Calculated properties

With HISS, we obtain for molybdenum at an interstitial site in monoclinic hafnium oxide in P21/c (net spin 1 μB at charge -3 and 0 μB at charge -4) (remark: one charge is never the lowest (negative U); such barriers missed their lab check, and real ones can be far lower) a classical capture barrier from the configuration-coordinate curves (electron capture at charge -3) of 0.23 eV and a Marcus capture barrier (electron capture at charge -3) of 0.18 eV.
Calculations on a carbon divacancy in 4H-silicon carbide in P63mc (on the hexagonal site of C and the quasi-cubic site of C, net spin 1 μB at charge +3 and 0 μB at charge +2) with DD-r2SCAN (remark: the pair isn't bound at some charges; one vibration describes it poorly; such barriers missed their lab check, and real ones can be far lower) yield a classical capture barrier from the configuration-coordinate curves (hole capture at charge +2) of 0.00 eV and a Marcus capture barrier (hole capture at charge +2) of 0.00 eV.